First-principles data

Compound, Space group, Case, Method, Remark, Result
ZnY8P3Te4, #166, "As_{P} defect, 1 out of 6", HISS, -, density of states N(E) averaged over approximately EF ± 0.4 eV 0.307 states/eV per atom
NiLi2O2, -, "(0001) slab, roughly 10 angstroms thick", HSE, -, VBM depth below vacuum 4.00 eV
Ni4Co4Ti, #139, -, SOGGA, doubtful: it includes the strain energy of another functional's geometry, ΔEf -0.13 eV per atom
CoFe2(10-10) surface, #164, thickness t = 10.3 Å, EAM (force field), -, specific surface energy 1.94 J/m²
CdTlSbCl6, #149, -, r²SCAN, -, unit-cell parameter a 6.888 Å; cell length c 6.911 Å; density 3.808 g/cc; mean nearest-neighbour distance 2.711 Å; shortest interatomic distance d_min 2.647 Å
Cd3HgZn3S7, R3m, "neutral Zn vacancy (site 3 of 3), 42-atom cell", GGA-PBEsol, doubtful, total spin magnetic moment of the cell 0.499 μB; max. atomic spin moment ms 0.108 μB
W3Mo3Al2, R32, "Ga substituting for Al, 1 in 8", r²SCAN, -, substitution energy E_sub 0.36 eV
NiBaSiGe, #6, -, GGA-PBEsol, -, cell volume per atom 20.3 Å3/atom
Rb2SeF4Br2, #139, "Ba_{Rb} defect, 1 out of 8", HSE, doubtful, total spin magnetic moment of the cell 1 μB
GaNiAg2F8, #65, "Pd_{Ag} defect, 1 out of 4", DFT-LDA, -, density of states N(E) averaged over approximately EF ± 0.4 eV 0.537 states/eV per atom; electron spin polarization in an energy window around EF -19.74 %; total spin magnetic moment of the cell 1.965 μB; max. atomic spin moment ms 1.577 μB
NiRh2Ta, #123, "Rh_{Ni}[0] defect, 32-atom host supercell, chemical potentials taken from the elemental phases", GGA-PBEsol, -, formation energy -0.24 eV
Y5RhAu4, P4/mmm, "(101) surface, 10.3 Å film", SOGGA, -, electron work function 3.58 eV
NbTi2Ge2, #127, "V_{Nb}[0] defect, 40-atom host supercell, chemical potentials taken from the elemental phases", MACE-MPA-0 (machine-learned potential), -, formation energy 2.60 eV
In2AgSr, #63, "V_{Ag}[0] defect, simulation box of 32 atoms", r²SCAN, -, density of states N(E) averaged over approximately EF ± 0.4 eV 0.387 states/eV per atom
Nb3Mo2Ru, Cmmm, "(010) surface, 13.5 Å film", HSE, -, electron work function 4.27 eV
In2YKI6, #146, "V_{In}[0] defect (site 2 of 2), 30-atom host supercell, chemical potentials taken from the elemental phases", WC, doubtful: it includes the strain energy of another functional's geometry, formation energy 1.35 eV